Computed values

transition-state theory on r²SCAN+rVV10 run on SiOCH model surface of methylated a-SiO2 (2.8 Si-CH3/nm², 1.4 OH/nm²), reaction APTES → C9H22NO3Si* + H* (by N-H scission, opening one of the surface's Si-O bonds; APTES = (3-aminopropyl)triethoxysilane), lateral cell area 1.45 nm², under 10 Pa of gas (remark: this method missed its lab check on sticking probabilities; one patch of a glass that a learned potential made; the product can fall back, so it assumes a further step that takes 1 s; the slab may have a lower form; with estimated vibrations) finished: log10 of the net rate per site in s⁻¹, ignoring competing reactions (150 °C) = -8.3, log10 of the net rate per site in s⁻¹, ignoring competing reactions (250 °C) = -10.3, log10 of the net rate per site in s⁻¹, ignoring competing reactions (350 °C) = -11.6, log10 of the net rate per site in s⁻¹, ignoring competing reactions (450 °C) = -12.6
transition-state theory on r²SCAN+rVV10 run on amorphous Si3N4 with 4.3 NH2 and 4.3 NH per nm², reaction Mo(cht)(CO)3 → Mo(cht)(CO)2* + CO (Mo(cht)(CO)3 = tricarbonyl(cycloheptatriene)molybdenum) at a full inhibitor layer of acetylacetone (enol) (bound by Hacac + NH2* → C5H7O2* + NH3; 3.4 per nm²), 1.16 nm² cell, gas at 10 Pa (remark: not checked against measurements; from a constrained structure, not a true saddle; its edge-sharing tetrahedra may be unusually reactive; one patch of a glass that a learned potential made; the final products' energy is unknown; the slab has a lower form; with estimated vibrations) finished: log10 of the net rate per site in s⁻¹, ignoring competing reactions (150 °C) = -69.5, log10 of the net rate per site in s⁻¹, ignoring competing reactions (250 °C) = -56.5, log10 of the net rate per site in s⁻¹, ignoring competing reactions (350 °C) = -47.7
transition-state theory on optB88-vdW//r²SCAN+rVV10 run on clean Ru(0001) surface, reaction [C5H6O2]H* + TiCl4 → [C5H6O2]TiCl3* + HCl at a full inhibitor layer of acetylacetone (enol) (bound by Hacac → C5H7O2* + ½ H2; 2.5 per nm²), lateral cell area 1.57 nm², under 10 Pa of gas (remark: not checked against measurements; from a constrained structure, not a true saddle; the top may be a constrained point on the way into the layer; with estimated vibrations) finished: log10 of the net rate per site in s⁻¹, ignoring competing reactions (150 °C) = 3.4, log10 of the net rate per site in s⁻¹, ignoring competing reactions (250 °C) = 3.2, log10 of the net rate per site in s⁻¹, ignoring competing reactions (350 °C) = 3.0
transition-state theory on rev-vdW-DF2//r²SCAN+rVV10 run on amorphous HfO2 with 6.7 OH/nm², reaction O-H* + Hf(NMe2)4 → O-Hf(NMe2)3* + HNMe2 (Hf(NMe2)4 = tetrakis(dimethylamido)hafnium) at a full inhibitor layer of 3-hexyne (bound by hexyne + H* → C6H11*; 2.5 per nm²), lateral cell area 1.19 nm², under 10 Pa of gas (remark: not checked against measurements; a surface atom is drawn up, over an unknown barrier; an unconfirmed saddle; one patch of a glass that a learned potential made; the top may be a constrained point on the way into the layer; with estimated vibrations) finished: log10 of the net rate per site in s⁻¹, ignoring competing reactions (150 °C) = -17.8, log10 of the net rate per site in s⁻¹, ignoring competing reactions (250 °C) = -15.4, log10 of the net rate per site in s⁻¹, ignoring competing reactions (350 °C) = -13.8
transition-state theory on r²SCAN+rVV10 run on clean W(110) surface, reaction HfCl4 → HfCl3* + Cl* at a full inhibitor layer of ethanol (bound by EtOH → C2H5O* + ½ H2; 6.7 per nm²), less one molecule per cell,, lateral cell area 1.48 nm², under 10 Pa of gas (remark: not checked against measurements; from a constrained structure, not a true saddle; the inhibitors move aside, over an unknown barrier; the reference layer relaxed to a lower form; the top may be a constrained point on the way into the layer; with estimated vibrations) finished: log10 of the net rate per site in s⁻¹, ignoring competing reactions (150 °C) = -2.0, log10 of the net rate per site in s⁻¹, ignoring competing reactions (250 °C) = -1.7, log10 of the net rate per site in s⁻¹, ignoring competing reactions (350 °C) = -1.5
transition-state theory on r²SCAN+rVV10 run on amorphous Al2O3 with 7.2 OH per nm², reaction [C2H5O]* + MoO2Cl2 → Cl* + [C2H5O]MoO2Cl at a full inhibitor layer of ethanol (bound by EtOH + OH* → C2H5O* + H2O; 5.4 per nm²), less one molecule per cell,, 1.11 nm² cell, gas at 10 Pa (remark: not checked against measurements; one patch of a glass that a learned potential made; the slab has a lower form; with estimated vibrations) finished: log10 of the net rate per site in s⁻¹, ignoring competing reactions (250 °C) = 2.9, log10 of the net rate per site in s⁻¹, ignoring competing reactions (400 °C) = 2.1, log10 of the net rate per site in s⁻¹, ignoring competing reactions (550 °C) = 1.5
transition-state theory on r²SCAN+rVV10 run on clean TiN(100) surface, reaction Ru(EtCp)(dmpd) → Ru(EtCp)* + dmpd* (Ru(EtCp)(dmpd) = (2,4-dimethylpentadienyl)(ethylcyclopentadienyl)ruthenium) at a full inhibitor layer of butanal (bound by butanal → C4H7O* + ½ H2; 5.6 per nm²), lateral cell area 1.78 nm², under 10 Pa of gas (remark: not checked against measurements; a surface atom is drawn up, over an unknown barrier; from a constrained structure, not a true saddle; the final products' energy is unknown; the inhibitors move aside, over an unknown barrier; with estimated vibrations) finished: log10 of the net rate per site in s⁻¹, ignoring competing reactions (150 °C) = -86.2, log10 of the net rate per site in s⁻¹, ignoring competing reactions (250 °C) = -70.0, log10 of the net rate per site in s⁻¹, ignoring competing reactions (350 °C) = -59.0